- 4H-SiC:Ge (P63mc, [Ge] = 1.0×10²¹ cm⁻³, 2.08% of Si sites), ordered array of neutral impurities on hexagonal (h) sites, 4 nearest-neighbor C, pure host's r2SCAN lattice, local symmetry 3m, spin-orbit coupling neglected: TASK on r2SCAN geometries (remark: the same calculation in HSE06 missed its lab check; another form is close in energy, and other methods may prefer it) theoretical shift in bandgap energy from the undoped to the doped crystal (host-like band edges) 0.012 eV
- Ge (Fd-3m) with C on 0.781% of the Ge sites (3.4×10²⁰ cm⁻³), periodic array of neutral dopants, at the undoped r2SCAN lattice, no spin-orbit coupling, conduction band edge taken at L: r2SCAN meta-GGA (remark: the same calculation in HSE06 missed its lab check; other states lie between the host-like edges; the band edge that is followed isn't the host's outermost in this method) theoretical shift in bandgap energy from the undoped to the doped crystal (host-like band edges) -0.048 eV
- heavily nitrogen-doped 3C-SiC (F-43m) with 0.926% carbon-site substitution (4.5×10²⁰ cm⁻³), periodically repeated neutral dopants, lattice constants fixed at the undoped r2SCAN values, no SOC: r2SCAN meta-GGA (remark: the same calculation in HSE06 missed its lab check) theoretical shift in bandgap energy from the undoped to the doped crystal (host-like band edges) -0.009 eV
- Si (Fd-3m) with C on 1.56% of the Si sites (7.7×10²⁰ cm⁻³), periodic array of neutral dopants, at the undoped r2SCAN lattice, no spin-orbit coupling: LAK on r2SCAN geometries (remark: the same calculation in HSE06 missed its lab check) theoretical shift in bandgap energy from the undoped to the doped crystal (host-like band edges) -0.008 eV